crystal; space group; case; functional; remark; result; experiment
ZrCoAs; F-43m, no. 216; -; HSE06; -; calculated smallest direct gap 2.849 eV; -
CsRb3F2Br2; I4/mmm, no. 139; -; rSCAN; doubtful: it includes the strain energy of another functional's geometry; energy of formation -2.3 eV per atom; -
Pb3Ti2SnO9; P4mm, no. 99; +0.75% biaxial strain in the (001) plane; PBEsol; -; strain normal to the (001) plane -1.566 %; -
Y3Sc3InN7; R3m; +1.5% biaxial strain in the (0001) plane; PBEsol; -; "energy relative to the unstrained cell 7.041 meV/atom; mean in-plane stress, positive in tension 5.912 GPa"; -
RuCoCdAl; P4mm, no. 99; -; optB88-vdW; -; "density of states within about 0.2 eV of the Fermi level 1.056 states/eV per atom; mean Fermi velocity 2.764 10⁵ m/s; spin polarisation near the Fermi level -44.11 %; largest spin moment on one atom 0.772 μB"; -
Ti2CS2; I4/mmm, no. 139; -0.5% biaxial strain in the (001) plane; PBE+D3(BJ); -; "energy relative to the unstrained cell 0.919 meV/atom; mean in-plane stress, positive in tension -1.825 GPa"; -
24R-silicon carbide; -; +2% biaxial strain in the (0001) plane; GFN1-xTB (tight binding); -; mean electron mass 0.61 electron masses; unstrained SiC (α, P63mc): electron mass = 0.6 m_e (averaged effective mass)
MoRe; P3m1; at 4 GPa; PET-OMAD-S (machine-learned potential); -; volume 15 Å³ per atom; -
Sn3Se2O4; C2, no. 5; -; LDA; -; mean electron mass 0.25 electron masses; -
TaPO; P21/c, no. 14; -; PBE; -; "density 8.683 g/cm³; mean distance to the nearest neighbour 2.181 Å; lattice constant a 5.951 Å; lattice constant b 5.674 Å; lattice constant c 5.224 Å; β of the conventional cell 98.73 °"; -
Bi2FeAlO6; C2/m, no. 12; -; PET-OMat-S (machine-learned potential); -; bulk modulus 119 GPa; -
Bi2O2S (bismuth oxysulfide); I4/mmm, no. 139; on the lattice of Bi2O2Se; HSE06; -; calculated band gap 1.5 eV; -